Within SevenNet-0 (machine-learned potential), MoRu5Si4 [P4/mmm] is found to have a polycrystalline shear modulus in the Voigt-Reuss-Hill approximation of 55.57 GPa, a Hill Young's modulus E_H of 156.2 GPa, an elastic stiffness constant C11 of 344.6 GPa, an elastic stiffness constant C12 of 225.5 GPa, an elastic stiffness constant C13 of 245.7 GPa and an elastic stiffness constant C33 of 367.2 GPa. InGa4PAs4 [R3m] was studied in PET-OMAD-S (machine-learned potential), where its polycrystalline shear modulus in the Voigt-Reuss-Hill approximation equals 33.37 GPa, its Hill Young's modulus E_H equals 85.06 GPa, its elastic stiffness constant C11 equals 112.9 GPa, its elastic stiffness constant C12 equals 39.92 GPa, its elastic stiffness constant C13 equals 33.23 GPa and its elastic stiffness constant C33 equals 127.6 GPa. Within MACE-MPA-0 (machine-learned potential), Ni₃AuCu₂In₂ [#38] is found to have a polycrystalline shear modulus in the Voigt-Reuss-Hill approximation of 35.69 GPa, a Hill Young's modulus E_H of 97.21 GPa, a Voigt-Reuss-Hill Poisson ratio ν_VRH of 0.362, a polycrystalline P-wave velocity of 3.983 km s⁻¹, a S-wave velocity of the polycrystalline material of 1.853 km s⁻¹ and a θ_D^el of 254.4 K. Within GGA-PBEsol, Zn₃SeTe₂ [#21] is found to have a polycrystalline shear modulus in the Voigt-Reuss-Hill approximation of 30.44 GPa, a Hill Young's modulus E_H of 78.30 GPa, a Voigt-Reuss-Hill Poisson ratio ν_VRH of 0.286, a polycrystalline P-wave velocity of 4.022 km s⁻¹ and a S-wave velocity of the polycrystalline material of 2.201 km s⁻¹. CsNa₂BiSe₄ [#121] was studied in vdW-DF-cx, where its polycrystalline shear modulus in the Voigt-Reuss-Hill approximation equals 6.04 GPa, its Hill Young's modulus E_H equals 16.46 GPa, its elastic stiffness constant C11 equals 41.17 GPa, its elastic stiffness constant C12 equals 20.77 GPa and its elastic stiffness constant C13 equals 11.43 GPa. Within PET-OMat-S (machine-learned potential), Ag₂SnSbS₄ [#10] is found to have a polycrystalline shear modulus in the Voigt-Reuss-Hill approximation of 19.31 GPa, a Hill Young's modulus E_H of 52.71 GPa, a Voigt-Reuss-Hill Poisson ratio ν_VRH of 0.365, a polycrystalline P-wave velocity of 3.984 km s⁻¹, a S-wave velocity of the polycrystalline material of 1.837 km s⁻¹ and a θ_D^el of 222.6 K. Within GGA-PBEsol, langasite-type Ca₃Al₃Si₂NbO₁₄ is found to have a polycrystalline shear modulus in the Voigt-Reuss-Hill approximation of 44.17 GPa, a Hill Young's modulus E_H of 116.8 GPa, an elastic stiffness constant C11 of 149.8 GPa, an elastic stiffness constant C12 of 76.96 GPa and an elastic stiffness constant C13 of 78.28 GPa. Within PET-OMat-S (machine-learned potential), CdMg₄S₂Se₃ [#119] is found to have a polycrystalline shear modulus in the Voigt-Reuss-Hill approximation of 16.84 GPa, a Hill Young's modulus E_H of 45.25 GPa, an elastic stiffness constant C11 of 75.96 GPa, an elastic stiffness constant C12 of 28.55 GPa, an elastic stiffness constant C13 of 41.46 GPa and an elastic stiffness constant C33 of 58.59 GPa. C₁₂H₃₂N₂Se₉ [#5] was studied in rVV10, where its polycrystalline shear modulus in the Voigt-Reuss-Hill approximation equals 3.03 GPa, its Hill Young's modulus E_H equals 8.22 GPa and its Voigt-Reuss-Hill Poisson ratio ν_VRH equals 0.358. Ba2MnN3 [P-1] was studied in PET-OMat-S (machine-learned potential), where its polycrystalline shear modulus in the Voigt-Reuss-Hill approximation equals 29.44 GPa, its Hill Young's modulus E_H equals 77.42 GPa, its Voigt-Reuss-Hill Poisson ratio ν_VRH equals 0.315, its polycrystalline P-wave velocity equals 4.406 km s⁻¹, its S-wave velocity of the polycrystalline material equals 2.290 km s⁻¹ and its θ_D^el equals 289.4 K. Within EAM (force field), WPt₄Ag₃ [#139] is found to have a polycrystalline shear modulus in the Voigt-Reuss-Hill approximation of 42.09 GPa, a Hill Young's modulus E_H of 116.6 GPa, an elastic stiffness constant C11 of 212.3 GPa, an elastic stiffness constant C12 of 157.3 GPa, an elastic stiffness constant C13 of 150.8 GPa and an elastic stiffness constant C33 of 184.5 GPa. Within DFT-LDA, CoI₃ [#12] is found to have a polycrystalline shear modulus in the Voigt-Reuss-Hill approximation of 15.86 GPa, a Hill Young's modulus E_H of 39.68 GPa and a Voigt-Reuss-Hill Poisson ratio ν_VRH of 0.251. Within SevenNet-l3i5 (machine-learned potential), FeCuSi [#63] is found to have a polycrystalline shear modulus in the Voigt-Reuss-Hill approximation of 13.21 GPa, a Hill Young's modulus E_H of 38.19 GPa, a Voigt-Reuss-Hill Poisson ratio ν_VRH of 0.445, a polycrystalline P-wave velocity of 4.434 km s⁻¹, a S-wave velocity of the polycrystalline material of 1.392 km s⁻¹ and a θ_D^el of 206.3 K. FeCoGa [#107] was studied in r2SCAN meta-GGA (remark: doubtful), where its polycrystalline shear modulus in the Voigt-Reuss-Hill approximation equals 67.34 GPa, its Hill Young's modulus E_H equals 176.0 GPa, its elastic stiffness constant C11 equals 200.3 GPa, its elastic stiffness constant C12 equals 126.6 GPa, its elastic stiffness constant C13 equals 129.4 GPa and its elastic stiffness constant C33 equals 193.9 GPa. Within MACE-MPA-0 (machine-learned potential), Eu₂CN₂Cl₂ [#12] is found to have a polycrystalline shear modulus in the Voigt-Reuss-Hill approximation of 13.23 GPa, a Hill Young's modulus E_H of 35.80 GPa, a Voigt-Reuss-Hill Poisson ratio ν_VRH of 0.353, a polycrystalline P-wave velocity of 3.497 km s⁻¹, a S-wave velocity of the polycrystalline material of 1.667 km s⁻¹ and a θ_D^el of 203.4 K. Within MACE-MPA-0 (machine-learned potential), Fe₃Rh₂ [#123] is found to have a polycrystalline shear modulus in the Voigt-Reuss-Hill approximation of 73.83 GPa, a Hill Young's modulus E_H of 197.1 GPa, an elastic stiffness constant C11 of 253.3 GPa, an elastic stiffness constant C12 of 154.7 GPa, an elastic stiffness constant C13 of 182.2 GPa and an elastic stiffness constant C33 of 249.6 GPa.